We ran r2SCAN on La3Hf4N3 in P3, No. 143 and found that its largest atom-resolved magnetic moment is 0.23 μB, its saturation magnetisation μ_0M_s is 0.00 T, its Fermi-level spin polarization magnitude is 0.00 % and its energy of the lowest non-ferromagnetic order relative to the ferromagnetic state is -56 meV per magnetic atom. We ran r²SCAN+U on Rb3LiMn2ScF11 in C2/m and found that its largest atom-resolved magnetic moment is 4.22 μB, its saturation magnetisation μ_0M_s is 0.00 T and its energy of the lowest non-ferromagnetic order relative to the ferromagnetic state is -17 meV per magnetic atom. When TiTa3C in P21/m is calculated with r2SCAN (remark: the magnetic order is undecided), the largest atom-resolved magnetic moment is 0.61 μB, the saturation magnetisation μ_0M_s is 0.00 T, the Fermi-level spin polarization magnitude is 0.00 % and the energy of the lowest non-ferromagnetic order relative to the ferromagnetic state is -3 meV per magnetic atom. We ran r2SCAN on NaLiTi3(CN2)3N2 in Cm, No. 8 and found that its largest atom-resolved magnetic moment is 0.46 μB, its saturation magnetisation μ_0M_s is 0.13 T, its Fermi-level spin polarization magnitude is 100 % and its energy of the lowest non-ferromagnetic order relative to the ferromagnetic state is 6 meV per magnetic atom. We ran r2SCAN on Li2Cu2O3 in P2_1/m, No. 11 and found that its largest atom-resolved magnetic moment is 0.59 μB and its saturation magnetisation μ_0M_s is 0.00 T. We ran r²SCAN+rVV10 on CuTaWO7 in P1, No. 1 and found that its largest atom-resolved magnetic moment is 0.71 μB, its saturation magnetisation μ_0M_s is 0.02 T and its energy of the lowest non-ferromagnetic order relative to the ferromagnetic state is -8 meV per magnetic atom. When Sr2CuNiCoFeN4 in P4mm is calculated with r2SCAN (remark: the magnetic order is undecided), the largest atom-resolved magnetic moment is 3.01 μB, the saturation magnetisation μ_0M_s is 0.45 T, the Fermi-level spin polarization magnitude is 36 % and the energy of the lowest non-ferromagnetic order relative to the ferromagnetic state is 0.0 meV per magnetic atom. When SrFe2O5 in Pbam, No. 55 is calculated with r²SCAN+U, the largest atom-resolved magnetic moment is 3.33 μB, the saturation magnetisation μ_0M_s is 0.00 T and the energy of the lowest non-ferromagnetic order relative to the ferromagnetic state is -84 meV per magnetic atom.